| Formula | Symmetry | Method | Remark | net magnetic moment μ [μB per atom] |
|---|---|---|---|---|
| ScCrC2 | P63/mmc | r²SCAN | - | 0.0 |
| cadmium pyroborate | Pnn2 | r²SCAN | - | 0.0 |
| Bi1 C6 F3 | P3m1 | r²SCAN+rVV10 | - | 0.0 |
| Cl4 Rb1 W1 | P4/mmm | r²SCAN+U+rVV10 | - | 0.0 |
| Ag1 F6 Pt1 | P-1 | HSE06 | - | 0.0 |
| M'-lutetium tantalate | P2/c | GGA-PBEsol | - | 0.0 |
| Ru4 Si1 Ti2 W1 | P4/mmm | r²SCAN | - | 0.0 |
| Ca2Zr3O8 | R-3m | r²SCAN | - | 0.0 |
| Al3 La1 Ni1 | I4mm | r²SCAN | - | 0.0 |
| Bi3 Ca3 La1 | R3c | GGA-PBE | - | 0.0 |
| Gd2 N1 O4 U1 | R3m | r²SCAN | the magnetic order is undecided | 0.0 |
| Eu2 F6 Mg1 | I4/mmm | r²SCAN | the magnetic order is undecided | 1.6 |